Calculated properties

NbRuO₄ (Cmmm, #65) | MACE-MPA-0 (machine-learned potential) | lowest optical phonon frequency at Γ (imaginary shown as negative) -98.94 cm-1
ordered Cs₀.₅Na₀.₅TaO₃ (P4/mmm, #123) | DFT-PBE (remark: doubtful) | lowest optical phonon frequency at Γ (imaginary shown as negative) -167.7 cm-1
MgZn3Se4 (R3m) | DFT-PBEsol | lowest optical phonon frequency at Γ (imaginary shown as negative) 40.31 cm-1
zinc-blende GaN, +1.5% uniaxial deformation along [111] | DFT-PBEsol | lowest optical phonon frequency at Γ (imaginary shown as negative) 518.8 cm-1
MgInGaO4 (Imma) | MACE-MPA-0 (machine-learned potential) | lowest optical phonon frequency at Γ (imaginary shown as negative) 87.76 cm-1
ScIn₅N₆ (P31m, #157) | PET-MAD-S 1.6 (machine-learned potential) | lowest optical phonon frequency at Γ (imaginary shown as negative) 94.49 cm-1
Nb2CPb (P63/mmc) | DFT (r2SCAN) | lowest optical phonon frequency at Γ (imaginary shown as negative) 51.06 cm-1
rutile TiO₂ | WC | lowest optical phonon frequency at Γ (imaginary shown as negative) 83.70 cm-1